Computed values

We ran CCSD(T)//ωB97X-D3(BJ) on the gas-phase dissociative electron attachment e⁻ + PhNMe2 → C8H10N (SMILES [CH2]N(C)c1ccccc1) + H⁻ (parent molecule: N,N-dimethylaniline) (remark: not checked against measurements) and found that its E_th (thermochemical, 0 K) is 3.11 eV.
When a Ga atom (bonded to 4 O at 1.82 to 1.90 Å) in amorphous ternary oxide containing gallium and zinc in a mole ratio of 2 to 1 (quenched, defect-free, sample ID 5) is calculated with LAK on r²SCAN geometries (remark: such values missed their lab check; a learned potential made the glass), the ⁷¹Ga quadrupole coupling constant (C_Q) is 18.8 MHz.
When the reaction Fe(hfac)3* + 3 H* (on O) → Fe vacancy holding 3 H + Fe(hfac)3(g) at a top Fe atom (originally bonded to 5 O) on bare alpha-Fe₂O₃(011̄2) (surface unit cell of 1.35 nm²) is calculated with HSE06-D3(BJ)//r²SCAN+rVV10 (remark: not checked against measurements; a state may be metastable; another spin state is close in energy; crowded by its periodic images), the desorption energy (E_des) of the etch product is 3.04 eV.
We ran HSE06 on the Mg_Si-Fᵢ complex in 4H-SiC (energetically preferred configuration in each charge state) (remark: not checked against measurements) and found that its minimum eigenvalue of the elastic dipole tensor P(q = -1), electron chemical potential at the VBM (positive for a defect that expands the host) is 17.7 eV, its middle eigenvalue of the elastic dipole tensor, charge state -1, E_F at the valence band maximum (positive for lattice expansion) is 18.1 eV and its maximum principal elastic dipole, charge -1, E_F − E_VBM = 0 (positive for expansion) is 33.8 eV.
We ran r²SCAN+rVV10 on one N guest atom on suspended monolayer graphene with a V_2 vacancy in which the 4 rim carbons are replaced by O (where the atom lands) and found that its highest harmonic vibrational frequency of the guest (sheet fixed) is 924 1/cm, its 2nd highest harmonic normal-mode frequency of the guest with all host atoms fixed is 641 1/cm and its harmonic wavenumber ν̃ of the 3rd highest guest mode (rigid sheet) is 415 1/cm.
When P(CH₃)₃ on Al/Cu-terminated η2-CuAl(001) (axis setting b < c < a) is calculated with detailed balance with unit sticking on optB88-vdW//rev-vdW-DF2 (remark: the same calculation in rev-vdW-DF2 missed its lab check on binding energies), the log10 k_des (s⁻¹) at 200 °C is 2.0, the log10 k_des (s⁻¹) at 300 °C is 4.5 and the log10 k_des (s⁻¹) at 400 °C is 6.1.
We ran PBEsol on rescaled r²SCAN geometries on Ti on one Al site paired with F displaced from the center of a second, vacant Al site in Al (Fm3̄m) (4.19 Å pair in a 108-site cell, parent sites 2.82 Å apart, no host atom common to both first shells, F–Al coordination number 3) (remark: the same calculation in r2SCAN missed its lab check on indium's pairs in Cu and Ag; may include binding to the vacancy beside F; the interaction reaches far, so further shells and periodic images may matter) and found that its binding energy (positive for attraction) is -0.196 eV.
We ran rev-vdW-DF2 on a bilayer of GaSe-type Ga2SSe (S-Ga-Ga-Se from the bottom) on ZrS2 sliding from AbC AccA to AbC BaaB stacking (atomic planes listed from the bottom, A/B/C for anions, layers strained to share one in-plane unit cell) (remark: not checked against measurements; sensitive to the choice of valence shells) and found that its interlayer binding energy (in AbC AccA stacking) is 17.13 meV/Å², its E_barrier for interlayer sliding out of AbC AccA stacking is 19.30 meV per unit cell, its areal sliding barrier from AbC AccA stacking is 1.649 meV/Å^2, its sliding barrier out of AbC BaaB stacking is 7.77 meV per unit cell and its peak shear stress between the layers when sliding away from AbC AccA stacking is 343 MPa.